First-principles data

Sr<sub>15</sub>LaBi<sub>12</sub>Br<sub>4</sub> (Im-3m) / DFT (LDA) / net moment 0.00 μB per atom
ordered TlSe<sub>0.5</sub>S<sub>0.5</sub> (P4/mbm), temperature: 300, bands: hse06, carriers: electrons, doping: 19 / strained cells' levels (r2SCAN, without spin-orbit coupling) / electrons' deformation potential 1.0 eV
LiTi<sub>3</sub>N<sub>4</sub> (Cmmm) / a learned potential, quasi-harmonic to first order, on a structure that the potential relaxed and DFT didn't / thermal expansion along c at 300 K by a learned potential 8.7 10⁻⁶/K
Li<sub>3</sub>CaLaAu<sub>2</sub>Te<sub>2</sub> (P4/nmm) / DFT-r2SCAN / energy of formation -1.04 eV per atom